{"compound": "beta-Ga₂O₃", "space_group": "C2/m", "system": "point defect P_O, 3-fold Ga-coordinated O site, mean distance 1.91 Å, total magnetic moment 0 μB for q = +1 and 1 μB for q = 0, metastable configuration for q = +1", "method": "DD-r2SCAN", "remark": "a lower electronic state was found; one charge is never the lowest (negative U); one vibration describes it poorly; from an extrapolated curve; such values missed their lab check", "Huang–Rhys factor S for relaxation in charge state 0 from the geometry of charge state +1": 58}
{"compound": "polar tetragonal (P4mm) PbZr₀.₅Ti₀.₅O₃(001) slab between the (001) faces of two short-circuited vanadium electrodes", "system": "17 cation planes thick, ending in (Zr,Ti)O2, ordered alloy, bcc V strained to fit the film, abrupt single-domain model, at the interface that the polarization points toward", "method": "r2SCAN+rVV10", "remark": "not checked against measurements; the electrode is strained by up to 5.3%", "number of contacts from film O to electrode V, normalized by interface area [per nm²]": 12.6, "shortest contact distance between film O and electrode V atoms [Å]": 2.06, "average contact length d_avg from oxygen in the film to vanadium in the electrode [Å]": 2.06, "number of contacts from film Ti to electrode V, normalized by interface area [per nm²]": 15.7, "shortest contact distance between film Ti and electrode V atoms [Å]": 2.72, "average contact length d_avg from titanium in the film to vanadium in the electrode [Å]": 2.85}
{"compound": "ordered Hf₀.₅Zr₀.₅O₂", "space_group": "Pc", "system": "point defect Oᵢ, spin-polarized, total moment 1 μB at charge state -1 and 0 μB at charge state -2", "method": "HISS", "remark": "one charge is never the lowest (negative U); the host also self-traps holes; such barriers missed their lab check, and real ones can be far lower", "Marcus barrier for hole capture in charge state -2 [eV]": 0.02}
{"compound": "ZnF2(110)", "system": "reaction Zn* + F* + Htfac(g) → Zn(tfac)* + HF(g) (tfac = trifluoroacetylacetonate) at a top Zn atom (originally bonded to 5 F), 1.65 nm² cell", "method": "ωB97M-V//r2SCAN+rVV10", "remark": "not checked against measurements", "energy change on ligand uptake [eV]": -0.45}
{"compound": "RuSi", "space_group": "Pm3̄m", "system": "point defect Osᵢ", "method": "PBEsol on r2SCAN geometries", "remark": "not checked against measurements; it pushes an atom of Ru off its site", "solution energy of Os relative to bulk Os [eV]": 7.91}
{"compound": "bare Cu(111)", "system": "O atom (bonded to C; one of 2 alike) of intact adsorbed RuCpEt(CO)2, coverage 1.14 per nm²", "method": "r2SCAN ΔSCF on r2SCAN+rVV10 geometries", "remark": "not checked against measurements", "core-level O 1s binding-energy shift (relative to O bonded to C in gaseous RuCpEt(CO)2, after adding the adsorbate-free surface's work function) [eV]": -2.23, "initial-state part of the O 1s shift (relative to O bonded to C in gaseous RuCpEt(CO)2, after adding the adsorbate-free surface's work function) [eV]": 0.68, "final-state (screening) part of the O 1s shift (relative to O bonded to C in gaseous RuCpEt(CO)2, after adding the adsorbate-free surface's work function) [eV]": -2.91}
{"compound": "reaction Me-amd* → CH3NC(CH2)NCH3* + H* on Al/Cu-terminated θ-CuAl2(101)", "system": "Me-amd: N,N'-dimethylacetamidinate", "method": "harmonic transition-state theory on optB88-vdW//rev-vdW-DF2", "remark": "the same calculation in rev-vdW-DF2 missed its lab check on barriers", "log10 of the rate constant of the forward reaction in s⁻¹ at 200 °C": -0.2, "log10 of the rate constant of the forward reaction in s⁻¹ at 300 °C": 1.9, "log10 of the rate constant of the forward reaction in s⁻¹ at 400 °C": 3.5, "common logarithm of the rate constant of the back reaction in s⁻¹ per site, at 300 °C and unit coverages": 5.9}
{"compound": "Ga vacancy near the interface between Al₂O₃ and Ga-terminated GaAs(001)", "system": "6.1 Å from interface 1 toward the GaAs bulk, top cation-terminated (001) GaAs/Al₂O₃ boundary, bonds to 4 As", "method": "HSE06 hybrid DFT", "remark": "one site in one model", "net spin magnetic moment in charge state -3 [μB]": 0.00, "d(As–As), shortest across the vacancy in the -3 charge state [Å]": 3.58}
{"compound": "H diffusion along the coincidence interface of Ru(0001) with O-terminated α-quartz SiO2(0001)", "system": "13:4 surface unit cells, twist angle 13.9°, in-plane strain in SiO₂ of -0.9% and -0.9%", "method": "RPBE", "remark": "the same calculation in r2SCAN missed its lab check; an idealized interface", "substitutional H energy relative to the most stable H site there [eV]": 1.16}
{"compound": "the aqueous cleavage of the In-N bond of InF2(H2O)-NHIn(OH)2(H2O) (a cluster model of InN) by HF with H3O⁺", "system": "3 further explicit waters, etchant at 1 mol/L, its parts already together, a path on which the metal first binds the new group", "method": "LC-ωPBE-D3(BJ)/SMD//B3LYP-D4", "remark": "this method missed its lab check; the metal has fewer neighbors than in many solids, so may react far more easily than its film; the metal may hold too few waters; ωB97M-V's barriers on metals are below measured ones; forms with a further bridge, which can be much lower, were left out", "Gibbs free energy barrier at 25 °C (largest rise from the reactants or any preceding minimum) [kJ/mol]": 84.1, "log10 of the Eyring rate constant per bond (s⁻¹) at 25 °C and 1 M preassociated etchant": -1.9}
{"compound": "SiO₂/Si₃N₄ stack", "system": "N dangling bond (backed by two Si) with added H (charge +1; spin moment 1 μB; 6.4 Å into the amorphous Si3N4 from the interface; nearest its centre are H at 0.5 Å, N at 0.5 Å and Si at 2.0 Å) in a stack", "method": "PBEsol on HSE06 geometries", "remark": "atoms' shifts narrowly missed their lab check; one small model of the interface", "defect-induced Si 2p XPS binding energy shift in the initial-state approximation for the one atom of the lower-valued of 2 types located 3.0 Å from the center of the defect [eV]": 0.47, "initial-state ΔBE(Si 2p) due to the defect (single atom, higher ΔBE of 2 site types 3.0 Å from defect center) [eV]": 0.64, "change in initial-state N 1s binding energy caused by the defect at one atom 3.0 Å from its centre [eV]": 0.56, "defect-induced N 1s XPS binding energy shift in the initial-state approximation for the one atom of the lower-valued of 2 types located 3.2 Å from the center of the defect [eV]": 0.40, "defect-induced N 1s XPS binding energy shift in the initial-state approximation, averaged over the 3 atoms forming the higher-valued of 2 sets located 3.2 Å from the center of the defect [eV]": 0.55, "change in initial-state N 1s binding energy caused by the defect at one atom 3.3 Å from its centre [eV]": 0.40}
{"compound": "chd* → cyclo[CH₂CHCHCHCHCH]* + H* over molybdenum (110) precovered with 1.7 C₆H₆ adsorbates per nm²", "system": "1.75 nm² cell, chd: 1,3-cyclohexadiene", "method": "r2SCAN+rVV10//rev-vdW-DF2", "remark": "the same calculation in rev-vdW-DF2 missed its lab check on clean surfaces' barriers; the clean surface's cell may differ in width", "change in transition-state energy from the clean surface, with both energies relative to the gas [eV]": 0.24}
{"compound": "rutile-structured TiO₂ with 1 gallium substituted for titanium and 1 interstitially incorporated lithium per 16 formula units", "system": "stress-free Cm structure, most stable atomic arrangement found, ideal rutile cell setting (a ≤ b)", "method": "DFT (PBEsol)", "remark": "not checked against measurements; the rutile cell can't hold a distortion that may lower it; undoped rutile TiO2 comes out much too soft; includes local shifts around the defects", "polar displacement parallel to a averaged over titanium sites [Å]": 0.004, "avg. Ti polar shift ∥ b [Å]": 0.004, "mean Ti polar displacement along the c axis [Å]": 0.000, "formal-charge ionic polarization [μC/cm2]": 1.0}
{"compound": "bilayer of GaSe-type GaInSe2 (Se-Ga-In-Se from the bottom) on SnSe2 in AbC CbbC stacking", "system": "anion positions in capital letters, lowest plane first, strained to remove the lattice mismatch", "method": "rev-vdW-DF2", "remark": "not checked against measurements; sensitive to the choice of valence shells", "energy relative to AbC AccA stacking [meV per unit cell]": 82.43, "interlayer distance between facing atomic planes [Å]": 3.793}
{"compound": "amorphous gallium zinc oxide with an atomic Ga:Zn ratio of 1:2", "system": "O atom (bonded to 1 Ga and 2 Zn; 3.93 Å from the defect) at an O vacancy (charge +2; the missing O was bonded to 1 Ga and 2 Zn; nearest metals Zn at 2.3 Å, Zn at 2.6 Å, Ga at 2.9 Å, Zn at 3.1 Å and Zn at 3.1 Å)", "method": "LAK on r2SCAN geometries", "remark": "such values missed their lab check; a learned potential made the glass", "electric quadrupole coupling constant C_Q of the O-17 nucleus [MHz]": 3.78}
{"compound": "a-In₂O₃", "system": "O atom (bonded to 4 In; to 3 In without the defect; 3.40 Å from the defect) at an O vacancy with one H 3.8 Å away (charge -1; as H on metal; the missing O was bonded to 3 In; the metals nearest to the vacant site are In at 1.8 Å, In at 1.9 Å, In at 2.2 Å, In at 3.5 Å and In at 3.5 Å)", "method": "r2SCAN meta-GGA", "remark": "not checked against measurements; a learned potential made the glass; it may ionize in a larger cell; metals trap two of the electrons, and in HSE06 such forms are almost never as stable as charge +1; without the cell's charged background, about 0.2 eV higher per unit of positive charge; with the core hole its sign may differ", "initial-state O 1s core-level shift (CLS) from the mean O binding energy in the defect-free film [eV]": 0.06, "initial-state oxygen 1s core-electron binding energy minus that of the same atom without the defect [eV]": -0.06}
{"compound": "CoF₂(110) facet", "system": "reaction Co* + 2 F* + Hhfac(g) → Co vacancy + CoF(hfac)(g) + HF(g) at a top Co atom (originally bonded to 5 F), 1.25 nm² surface cell", "method": "r2SCAN+rVV10", "remark": "this method missed its lab check on which materials etch", "energy of the overall reaction per atom removed [eV]": 3.62}
{"compound": "ordered In₀.₂₅Al₀.₇₅As", "space_group": "P4̄3m", "system": "point defect Hᵢ, atomically ordered alloy", "method": "DD-RSH-CAM", "shortest H–As separation, defect charge +1 [Å]": 1.50, "shortest H–Al separation, defect charge -1 [Å]": 1.83}
{"compound": "T4-type C adatom (directly above a second-layer C) with a dangling bond backed by three Si, near SiO₂ on the polar faces of 4H-SiC", "system": "0.5 Å into the amorphous SiO2 from interface 1, the Si face, (0001), of 4H-SiC against SiO2, total charge 0, reaction: among the atoms of C• + H2O, a step that breaks Si-C and O-H and forms C-H", "method": "r2SCAN meta-GGA", "remark": "one path at one site in one model; a more direct path may be much lower; not checked against measurements", "energy of the transition state relative to the final state [eV]": 3.30}
{"compound": "β-Si₃N₄(0001) (Cl: 6.0 nm⁻², NH: 6.0 nm⁻²)", "system": "etch step (*N)2(*NH)SiCl + HF(g) → (*N)(*NH)SiClF + *NH (HF breaking the Si-N back bond (to *N)), 1.50 nm² surface cell", "method": "transition-state theory on HSE06-D3(BJ)//r2SCAN+rVV10 with a ωB97M-V cluster correction", "remark": "r2SCAN+rVV10 missed its lab check on barriers; a higher saddle may lie on the way", "base-10 logarithm of the reaction rate in s⁻¹ per unoccupied site, starting from the gaseous reactant at 1 Torr and 25 °C": -26.1, "base-10 logarithm of the reaction rate in s⁻¹ per unoccupied site, starting from the gaseous reactant at 1 Torr and 250 °C": -13.9, "base-10 logarithm of the reaction rate in s⁻¹ per unoccupied site, starting from the gaseous reactant at 1 Torr and 600 °C": -7.4, "log10 k (k in s⁻¹, reaction from the adsorbed state, 25 °C)": -19.7}
{"compound": "4H-SiC(0001), with one OH on each top Si atom", "system": "ordered monolayer of the aminosilane C15H36N2Si (O-H* + R-SiMe2(NMe2) → O-SiMe2R* + HNMe2, R = 11-aminoundecyl), 2.44 molecules per nm², 1 per cell", "method": "r2SCAN+rVV10 on rev-vdW-DF2 geometries", "remark": "not checked against measurements; on the hexagonally stacked one of this polytype's two terraces", "average reaction energy per adsorbate (uncoated surface and gas as reference, negative = favourable) [eV]": -0.98}
{"compound": "SiH₃Cl adsorbed on the Si-terminated NbSi₂(101̄2) surface pre-covered by 5.2 I nm⁻²", "system": "surface cell area 1.53 nm²", "method": "rev-vdW-DF2", "remark": "this method missed its lab check on clean surfaces", "adsorption energy E_ads (negative = bound) [eV]": -0.47}
{"compound": "TiSi₂(s) growth from the gas-phase reactants TiI₄ + 2 SiHCl₃ + 4 H₂ with 6 HCl and 4 HI as gaseous by-products", "method": "rev-vdW-DF2", "remark": "this method missed its lab check, putting depositions too far uphill", "electronic energy change of the reaction, ΔE [eV]": 7.24, "reaction free energy at 200 °C with each gas at 1 bar [eV]": 5.10, "reaction free energy at 300 °C with each gas at 1 bar [eV]": 4.69, "reaction free energy at 400 °C with each gas at 1 bar [eV]": 4.27}
{"compound": "inward diffusion of H at the stepped Rh(211) surface", "system": "1.4 H atoms/nm², from its most stable site up to 2.15 Å deep to that 2.15 to 4.3 Å deep", "method": "r2SCAN+rVV10 on rescaled rev-vdW-DF2 geometries", "remark": "the same calculation in rev-vdW-DF2 missed its lab check; the slab may have a lower magnetic state", "overall energy barrier without zero-point correction [eV]": 0.56}